According to GW (G0W0 from PBE), tetragonal ordered MgS0.5Te0.5 [No. 123] (pressurized to 8 GPa) has a calculated smallest direct gap of 2.404 eV.
According to PW91, a nanosheet of GeBi2Te4 (uniaxial strain of +2% parallel to the shortest primitive vector, no Poisson relaxation) has a hole mass (harmonic mean over directions) of 0.611 m_e.
At the GGA-PBEsol level, trigonal LaLuO3 [No. 156] (uniaxial [11-20] strain of +1.5%) (remark: without LO-TO splitting) shows a top optical phonon of 528 cm-1.
At the SevenNet-l3i5 (machine-learned potential) level, monoclinic ScIn3O6 [No. 8] shows a volume of 13.4 Å³/atom.
At the HSE06@PBE level, TeSe11 [C2] (+1.2% biaxial strain in the (001) plane) shows a calculated band gap of 0.98 eV.
At the PBE+D3 level, Li [Fm-3m] shows a density of states within about 0.4 eV of the Fermi level of 0.463 states/eV per atom and an energy relative to the R-3m structure of 4.09 meV/atom.
At the GGA-PBEsol level, cubic Na3BiSe4 [No. 217] shows an energy of formation of -0.61 eV/atom.
At the MACE-MPA-0 (machine-learned potential) level, orthorhombic NbVN2 [No. 25] (-1.5% [100] uniaxial strain, lateral dimensions fixed) shows an energy relative to the unstrained cell of 3.733 meV/atom and a uniaxial stress, positive in tension of -8.285 GPa.